NiCs2P2 [Cmcm, #63] by r2SCAN+rVV10 => enthalpy of formation -0.61 eV/atom
ScCu2F8 [C2/m, #12] by r²SCAN => B_0 80 GPa
Rb2ThCl6 [P21/c] by r2SCAN+rVV10 => ⟨q_Bader⟩(Rb) 0.88 e, ⟨q_Bader⟩(Th) 2.59 e, ⟨q_Bader⟩(Cl) -0.72 e
IrSrF6 [C2/m, #12] by HSE => calculated lowest direct bandgap 2.16 eV
Gd4Ba3O9 [R3, #146] by r²SCAN => single-crystal elastic constant C11 178 GPa, single-crystal elastic constant C12 86.5 GPa, single-crystal elastic constant C13 58.5 GPa, single-crystal elastic constant C33 184 GPa, single-crystal elastic constant C44 34.2 GPa, single-crystal elastic constant C14 -1.9 GPa
BaSeS [Cccm, #66] by r2SCAN+rVV10 => single-crystal elastic constant C44 14.7 GPa, single-crystal elastic constant C55 31.4 GPa, single-crystal elastic constant C66 11.9 GPa
SnVTa [I4mm, #107] by r²SCAN => interband contribution to ε_2 at 3 eV 19, interband contribution to ε_2 at 5 eV 10
CsNbO3 [P21/c] by r²SCAN => bulk-to-shear modulus ratio 2.51, longitudinal acoustic velocity 3.74 km s⁻¹, shear sound velocity 1.91 km s⁻¹, average sound velocity 2.13 km s⁻¹, Debye temperature θ_D 238 K, theoretical minimum κ_L 0.59 W/(m·K)